According to r2SCAN+SOC, C18H14FNO2 (space group P-1) has a SOC-corrected r2SCAN band gap of 2.92 eV.
According to r2SCAN+SOC, the Rb-K-Ga compound RbKGa3 (space group I4/mmm) has a SOC-corrected r2SCAN band gap of 0.43 eV.
At the r2SCAN+SOC level, C14H10BrMnN2O3S (space group P-1) shows a SOC-corrected r2SCAN band gap of 2.25 eV.
According to r2SCAN+SOC, cadmium platinum oxide (CdPt3O6) (space group Cmmm) has a SOC-corrected r2SCAN band gap of 0.36 eV.
According to r2SCAN+SOC, potassium thallium rhodium chloride (K2TlRhCl8) (space group P2/m) has a SOC-corrected r2SCAN band gap of 1.42 eV.
At the r2SCAN+SOC level, Ca2SbAt (space group R-3m) shows a SOC-corrected r2SCAN band gap of 1.33 eV.
At the r2SCAN+SOC level, YAl3Cl12 (space group P3112) shows a SOC-corrected r2SCAN band gap of 4.56 eV.
At the r2SCAN+SOC level, rubidium sodium iodide (Rb2NaI3) (space group Immm) shows a SOC-corrected r2SCAN band gap of 3.99 eV.
At the r2SCAN+SOC level, Na2RbBS3 (space group Pmmn) shows a SOC-corrected r2SCAN band gap of 2.85 eV.
Experiment gives BaAl2S4 (cubic, Pa-3) a band gap of 4.1 eV. According to r2SCAN+SOC, barium aluminum sulfide (BaAl2S4) (space group P4/nbm) has a SOC-corrected r2SCAN band gap of 4.32 eV.
According to r2SCAN+SOC, potassium thallium neptunium oxide (KTl2Np3O12) (space group R-3m) has a SOC-corrected r2SCAN band gap of 0.55 eV.
According to r2SCAN+SOC, C14H16Cl2N2O6 (space group P-1) has a SOC-corrected r2SCAN band gap of 1.64 eV.